Calculated properties

With r2SCAN+U, we obtain for monoclinic MoO(PO4) (Cc) a formation energy from the elements of -2.25 eV/atom.
Calculations on Ba2Rh3In (R-3m) with r2SCAN yield a formation energy from the elements of -0.34 eV/atom.
With r2SCAN+U, we obtain for Cs2Co2O5 (P63) a formation energy from the elements of -1.21 eV/atom.
With r2SCAN, we obtain for rhombohedral Ca2(O2)3 (R-3c) a formation energy from the elements of -1.47 eV/atom.
Calculations on cubic FeCo2Be (Fm-3m) with r2SCAN yield a formation energy from the elements of -0.15 eV/atom.
With r2SCAN+U, we obtain for orthorhombic LiCo2AlO4 (Pmn21) a formation energy from the elements of -2.12 eV/atom.
Calculations on triclinic Al2Si3O8(OH)2·H2O (P1) (non-spin-polarized) with r2SCAN+D4 yield a formation energy from the elements of -2.51 eV/atom.
Calculations on trigonal V3Mo2F12 (P-31m) with r2SCAN+U yield a formation energy from the elements of -2.74 eV/atom.
Calculations on monoclinic CsAuI4 (P21/c) with r2SCAN+rVV10 yield a formation energy from the elements of -0.67 eV/atom.
Calculations on Ba6Ni5O16 (Cm) with r2SCAN+U yield a formation energy from the elements of -1.87 eV/atom.
Calculations on cubic Ba3TlO (Pm-3m) with PBE yield a formation energy from the elements of -1.21 eV/atom.
With r2SCAN, we obtain for cubic Mn3Be (Pm-3n) a formation energy from the elements of 0.07 eV/atom.
Calculations on orthorhombic Ce2Pt3Ge5 (Ibam) with r2SCAN yield a formation energy from the elements of -0.89 eV/atom.
Calculations on cubic U3SiN (Pm-3m) with r2SCAN yield a formation energy from the elements of -0.55 eV/atom.
Calculations on rhombohedral CsCrF6 (R-3) with r2SCAN+U yield a formation energy from the elements of -2.63 eV/atom.
With r2SCAN+rVV10, we obtain for NaSmB4O8 (P21212) a formation energy from the elements of -2.83 eV/atom.
Calculations on K8Li8Cd3S11 (P3m1) with r2SCAN+rVV10 yield a formation energy from the elements of -1.31 eV/atom.
Calculations on tetragonal Tl2MnSnTe4 (I-42m) with PBE yield a formation energy from the elements of -0.22 eV/atom.
Calculations on 1T-manganese diselenide with r2SCAN yield a formation energy from the elements of -0.68 eV/atom. Experiment gives MnSe2 (Pa-3) a formation enthalpy of -40 kcal/mol.
With r2SCAN, we obtain for tetragonal LaCoGe (I41md) a formation energy from the elements of -0.52 eV/atom.
Calculations on orthorhombic PbReO3 (Imma) with r2SCAN yield a formation energy from the elements of -1.38 eV/atom.
With PBE, we obtain for hexagonal MnWO4 (manganese tungstate) (P63mc) a formation energy from the elements of -1.97 eV/atom. In the lab, MnWO4 (monoclinic, P2/c) shows a formation enthalpy of -1305 kJ/mol (298 K).
With r2SCAN, we obtain for orthorhombic K2MgGe4 (Fddd) a formation energy from the elements of -0.12 eV/atom.
With PBEsol, we obtain for rhombohedral CaLuPd6Ge (R3m) a formation energy from the elements of -0.74 eV/atom.